| Compound | Space group | Case | Functional | Remark | Result |
|---|---|---|---|---|---|
| O interstitial in amorphous In-Ga-Zn-O (In:Ga:Zn = 1:2:1) | - | site geometry at q = 0: peroxide, O(1)–Zn 2.03 Å, O(1)–In 2.17 Å, O(2)–In 2.18, 2.25, 2.52 Å | HSE06 (relaxed in HSE06) | a learned potential made the glass; not checked against measurements, and a related check on crystals missed; the RPA puts such levels lower in energy; one site in one model | E_CBM - E(0/−2) 1.46 eV |
| gas-phase reaction e + C2F5Cl → CF3⁺ + CF2Cl + 2e | - | parent molecule: chloropentafluoroethane | r2SCAN-D4//ωB97X-D3(BJ) | - | thermodynamic threshold energy at 0 K 12.71 eV |
| V + Xe system (two neutral atoms in free space) | - | lowest-lying state found, classical elastic scattering, repulsive part of the interaction, vs. relative kinetic energy | scalar-relativistic PBE0 | not checked against measurements | momentum-transfer cross section at 100 eV 4.84 Å²; momentum-transfer cross section at 300 eV 2.93 Å²; momentum-transfer cross section at 1000 eV 1.50 Å²; momentum-transfer cross section at 3000 eV 0.772 Å² |
| β-Ga2O3 | C2/m | Sc on Ga's site, charge 0, on the Ga site with 6 O at 1.94 to 2.07 Å, atom: Ga with 6 O at 1.95 to 2.07 Å, 4.6 Å from the defect | DFT (r2SCAN) | - | QTAIM atomic charge of Ga in the ground state 2.00 e; change in Ga Bader charge relative to the perfect crystal 0.00 e |
| CH3CH2OH* → CH2CH2OH* + H* on Cu(111) | - | - | rev-vdW-DF2 | not checked against measurements | ΔE of reaction with adsorbates at infinite separation 0.79 eV |
| the reaction CCH2CH2CCCH2CHC* + O* → CCH2CH2CCCHCHC* + OH* on Ru(0001) | - | - | harmonic transition-state theory on RPBE//rev-vdW-DF2 | - | log10 k_fwd (s⁻¹ per site, unit coverages) at 200 °C -3.7; log10 k_fwd (s⁻¹ per site, unit coverages) at 300 °C -0.8; log10 k_fwd (s⁻¹ per site, unit coverages) at 400 °C 1.2; log10 of the reverse reaction rate per site in s⁻¹ at unit coverages and 300 °C 3.8 |
| decomposition of surface-bound RuCl2(CO)3 to RuCl(CO)3* and Cl* on Ru/Si-terminated CsCl-type RuSi (110) | - | - | optB88-vdW//rev-vdW-DF2 | the same calculation in rev-vdW-DF2 missed its lab check | activation energy (E_a) relative to the adsorbed reactant state 0.28 eV; E_a,app (from the gas-phase reactant) -2.82 eV |
| Yb replacing Al at the 180° (10-10) DW in wurtzite-phase AlN | - | zigzag inversion domain boundary (IDB*), charge state q = 0, one defect per 185 Å² of wall | r2SCAN+rVV10 | not checked against measurements | energy of attraction between the defect and the domain wall (negative if they repel) 0.059 eV; magnitude of the defect energy difference between the two domains 0.000 eV |
| GeS2 (amorphous) | - | one H2 molecule, single-cell bottleneck, center-to-nearest-atom distance 2.71 Å in the pristine glass, closest approach 2.71 Å between H and S | r2SCAN on r2SCAN+rVV10 geometries | not checked against measurements; a learned potential made the glass | activation energy for permeation, from the gas phase to the top of the easiest path through the glass 0.22 eV; E_TS − E_min for diffusion (TS: highest point of the easiest path through the glass, min: lowest-energy site) 0.26 eV |
| process Sb(CF3)Cl2(g) + e⁻ → Sb(CF3)Cl(g) + Cl⁺(g) + 2e⁻ | - | - | ωB97M-V//ωB97X-D3(BJ) | not checked against measurements | thermodynamic threshold energy at 0 K 16.32 eV |
| CHCHCC on Mo(111) | - | - | rev-vdW-DF2 | - | Bader charge on the adsorbate (net) -2.13 e; work-function difference between the surface with and without the adsorbate, one adsorbate per 1.2 nm² -0.11 eV; maximum harmonic vibrational wavenumber of the adsorbate 3017 cm-1 |
| C2H6(a) → 2 CH3(a) over Ir(211) | - | - | optB88-vdW//rev-vdW-DF2 | not checked against measurements | ΔE of reaction with adsorbates at infinite separation -0.70 eV |